First-principles data

We ran HISS on AlFe6Ge [P-6m2, no. 187] (spins ferromagnetic) and found that its magnetic moment is 2.1 μB/atom. We ran TPSS on MgSe5Sr4 [I4/mmm, no. 139] and found that its hole mass (harmonic mean over directions) is 0.492 m_e. We ran vdW-DF-C09 on ordered ZrS1.25Te0.75 [Pm, no. 6] (on the lattice of Pt4S5Te3) (remark: doubtful: a control may not isolate what it is meant to, or may not be quite as described) and found that its density of states within about 0.4 eV of the Fermi level is 0.258 states/eV per atom. When AsHgSb [P3m1, no. 156] is calculated with rev-vdW-DF2, the formation energy is 0.0 eV/atom.